According to optB88-vdW//rev-vdW-DF2, the reaction Al(N(CH3)2)2(CH3O)* → Al(N(CH3)2)2* + CH3O* on Al-terminated Al3Ta(110) (remark: the same calculation in rev-vdW-DF2 missed its lab check) has an activation energy (Ea) relative to the adsorbed reactant state of 0.76 eV and a saddle-point energy with respect to the gaseous reactant of -2.68 eV.
At the B2GP-PLYP-D3(BJ)//ωB97X-D3(BJ) level, Cl-atom loss on electron ionization of gaseous SiCl2(OH) (products: SiCl(OH)⁺ + Cl + 2 e⁻) (remark: not checked against measurements) shows a thermochemical threshold at 0 K of 12.01 eV.
According to hybrid DFT (HSE06), the vacancy-vacancy pair (V_O–V_O) in zircon-type HfSiO4 (charge +1, spin 1/2, about C2v symmetry, nucleus: Si with 4 O at 1.62 to 1.65 Å, 5.43 Å from the atom with the most spin, mean of 2 alike) (remark: the isotropic part lacks core polarization) has a ²⁹Si isotropic hf coupling (Axx + Ayy + Azz)/3 of -11.5 MHz and an anisotropic HF interaction constant b for ²⁹Si (defined by A∥ = a + 2b) of -0.49 MHz.
At the one-shot HSE06 on r²SCAN+rVV10 orbitals and geometries level, a polar o-phase (Pca21) HfO2 (010) film with 8 layers of metal ions and vacuum on both sides (polar axis ∥ c, double-sided H2O adsorption at 2 per 26 Å² per face) (remark: not checked against measurements; sensitive to the arrangement of H; the k-mesh can miss a band edge) shows an E_vac − E_CBM(bulk) averaged over both faces of 1.74 eV.
At the rev-vdW-DF2 level, 1,3-CHD(ads) on Mo(321) (chd: 1,3-cyclohexadiene) shows a nearest-neighbour C_ads–Mo_surf distance of 2.32 Å, a nearest-neighbour H_ads–Mo_surf distance of 2.12 Å and a r_max(C–C), adsorbate-internal bonds of 1.55 Å.
According to DFT (r2SCAN), Pb substituting for Ir at the unstable stacking fault for 1/6[11-2] slip on (111) in Ir in Fm-3m, #225 has a lead Bader net charge at the nearest site to the fault plane of 0.80 e, a distance between lead and its closest atom, for Pb on the site nearest the fault plane of 2.74 Å, a net atomic charge of Pb from Bader analysis, far from the fault of 0.82 e, a distance between Pb and its closest neighboring atom, far from the fault of 2.778 Å and a V_rel (far from the fault) of 7.4 Å³.
At the PBE0-D3(BJ)//ωB97X-D3(BJ) level, the gas-phase abstraction WBr5 + CH3 → WBr4 + CH3Br (remark: the same calculation in ωB97M-V missed its lab check on transition metals' reaction enthalpies; strong spin-orbit coupling is left out) shows a 298 K reaction enthalpy of -109.0 kJ/mol.
According to LAK ΔSCF on r²SCAN geometries, a metal with a share of the trapped electrons at an O vacancy holding one H (charge -1; with two electrons trapped on metals) in a-InGaZnO4 cooled at a rate of 270 × 10¹² K/s (remark: not checked against measurements; a learned potential made the glass; without the cell's charged background, about 0.2 eV higher per unit of positive charge; most sites may ionize in a larger cell; some sites include a lasting rearrangement of the glass; most sites are probably less stable than at charge +1) has an avg. ΔBE(Ga 2p) (4 Ga sites, vs. mean Ga BE of the defect-free film) of -0.78 eV, a ΔEB(Ga 2p) relative to the Ga average in the defect-free film (minimum of 4 Ga sites) of -0.96 eV and an Eb(Ga 2p, highest of 4 Ga sites) − Eb(Ga 2p, defect-free film mean) of -0.68 eV.
According to r²SCAN + SOC, β-AgMgSb (r2SCAN-relaxed structure) has a G/A (ballistic) across (001) of 0.0929 ×10¹⁵ S/m², a G/A (ballistic) across (100) of 0.0977 ×10¹⁵ S/m², a G/A (ballistic) across (110) of 0.108 ×10¹⁵ S/m², a G/A (ballistic) across (101) of 0.104 ×10¹⁵ S/m² and a G/A (ballistic) across (111) of 0.110 ×10¹⁵ S/m².
According to DD-r²SCAN, Cr replacing Ga (Cr_Ga) in β-Ga2O3 (gallium site having 6 oxygen neighbours, mean distance 2.00 Å, excess of spin-up over spin-down worth 2 μB at charge +1 and 3 μB at charge 0) (remark: the host also self-traps holes; such values missed their lab check) has an Eem^vert (h⁺ capture, initial q = 0) of 0.49 eV and a vertical hole photoionization energy of the defect in charge state +1 of 2.54 eV.
According to r²SCAN with HSE06 band edges, an interstitial W atom (W_i) in zinc-blende BAs (remark: a lower state may be missing; such peaks were too low in GaN) has an Eem (radiative e⁻ capture, initial charge +1) of 0.98 eV.
According to transition-state theory on optB88-vdW//r²SCAN+rVV10, bis(tert-butylimido)bis(dimethylamido)molybdenum adsorbed on a full inhibitor layer of bis(dimethylamino)dimethylsilane (bound by SiMe2(NMe2)2 + H* → SiC4H12N* + C2H7N; 2.1 per nm²) on amorphous SiO2 with 4.1 OH per nm² (1.45 nm² cell, gas at 10 Pa) (remark: not checked against measurements; one patch of a glass that a learned potential made; the slab has a lower form; with estimated vibrations) has a log10(θ) at adsorption-desorption equilibrium for the intact molecule, 250 °C, reactions ignored of -5.7.
According to ωB97M-V//r²SCAN+rVV10, the etch step (*Si)2(*SiH)GeH + HF(g) → (*Si)2GeHF + *SiH2 (HF breaking the Ge-Si dimer bond) on Si0.5Ge0.5(100)-(2×1) with one H per dimer atom (one Ge at the site coordinated before the step to H at 1.54 Å and Si at 2.40, 2.41 and 2.44 Å, 1.22 nm² simulation cell) (remark: r2SCAN+rVV10 missed its lab check on barriers; one random arrangement of the alloy) has an intrinsic barrier from the adsorbed state of 1.75 eV, a transition state energy with respect to the separated reactants of 1.61 eV, a transition-state energy relative to the final state, ETS − EFS of 2.05 eV and an overall barrier (largest rise from any state to a later one) of 1.75 eV.
According to LAK on r²SCAN geometries, an H atom (neighbours Ga at 1.83 Å (which has 4 O), In at 2.03 Å (4 O), In at 2.43 Å (5 O); nearest O at 2.47 and 2.56 Å) at an O vacancy holding one H (charge 0; as H on metal; the missing O was bonded to 2 In and 1 Ga; nearest metals Ga at 1.9 Å, In at 2.2 Å, In at 2.3 Å, In at 3.4 Å and In at 3.5 Å) in a-InGaO (In:Ga = 2:1) (remark: a learned potential made the glass; this form is never the stable one in HSE06) has an atomic s spin population ρs in the PAW sphere of 0.006 electrons.
At the r²SCAN+rVV10//rev-vdW-DF2 level, the reaction AlH(EtCp)* → Al(EtCp)* + H* on Al-terminated RuAl(100) (remark: this method puts whole depositions too far uphill) shows an energy of reaction with all species adsorbed separately of 0.76 eV.
At the ωB97X-D3(BJ) level, gaseous ReO2(NMe2)⁺ (doublet, cation of: (dimethylamido)dioxorhenium) shows a ZPE correction of 2.437 eV.
According to HSE06 ΔSCF on r²SCAN+rVV10 geometries, an O atom (bonded to H and Si, and to Al of the surface) of intact adsorbed SiMe3(OH) on OH-terminated amorphous Al2O3 (7.2 OH nm⁻²) (surface concentration Γ = 0.90 nm⁻²) (remark: not checked against measurements; one small patch, and a learned potential made the glass; the surface is metastable, as it has a lower form) has a core-level O 1s binding-energy shift (relative to O bonded to H and Si in gaseous SiMe3(OH)) of 0.97 eV.
At the DFT (r2SCAN) level, an In atom (bonded to 5 O; to 6 O without the defect; 2.53 Å from the defect) at an O vacancy holding one H (charge +1; as H on metal; the missing O was bonded to 4 In; nearest metals In at 2.1 Å, In at 2.1 Å, In at 2.4 Å, In at 2.5 Å and In at 3.6 Å) in a-InZnO (In:Zn = 1:1) (remark: such values missed their lab check, which had only other elements; a learned potential made the glass) shows a ¹¹⁵In quadrupolar coupling constant C_Q of -238 MHz and an electric field gradient asymmetry parameter of 0.78.
According to hybrid DFT (HSE06), Pca2₁ ZrO2 with 12.5% La on cation sites, compensated by vacancies on 3.12% of O sites (mechanically free, single Zr28La4O62 SQS, monodomain, long axis as 1, polarization as 3, sign of P taken from the fluorite reference) (remark: not checked against measurements; the polar phase is strongly distorted) has a second-order elastic constant C44 of 67 GPa, a second-order elastic constant C55 of 51 GPa and a second-order elastic constant C66 of 72 GPa.
At the rev-vdW-DF2//PBE0-D3(BJ) level, the gas-phase reaction RhO2 → RhO + O (remark: not checked against measurements) shows a ΔH_298K of reaction of 506.9 kJ/mol.
At the HSE06 (partly with r²SCAN force constants) + T-matrix and Boltzmann transport level, As replacing Zr (As_Zr) in monoclinic ZrO2 (direction-averaged, q = -1, n_def = 1e20 cm⁻³, carrier-phonon scattering not included) (remark: the same calculation in r2SCAN missed its lab check on dopants that give free carriers; the defect's scattering is probably a little low; the host's anharmonic force constants fit less well than usual) shows a drop in κ_lat at T = 300 K of 8.8 % and an increase in inverse thermal conductivity at 300 K of 8.7 m K/kW.
According to HSE06+D3(BJ)//r²SCAN+rVV10, a single Cu adatom on 4H-SiC(0001), with one H on each top Si atom (prior to any reaction with the substrate) (remark: the same calculation in r2SCAN+rVV10 missed its lab check) has an energy required to remove the adatom from the surface to vacuum as a free atom of 0.46 eV.
According to optB88-vdW//rev-vdW-DF2, the reaction Rh(C2H4)2(Cp)* → Rh(C2H4)(Cp)* + C2H4* on Rh(111) precovered with 10.2 O per nm² (1.57 nm² cell) (remark: the same calculation in rev-vdW-DF2 missed its lab check on clean surfaces' barriers; it binds differently on the clean surface) has a change in transition-state energy from the clean surface, with both energies relative to the gas of -1.19 eV.
At the HSE06-D3//r²SCAN+rVV10 level, SiMe3(OMe) adsorbed on Si(100)-(2×1), with one OH and one H on each dimer, and every OH on the same side of the row (coverage 0.85 per nm², intact) (remark: not checked against measurements) shows an adsorption energy (negative if bound) of -0.75 eV.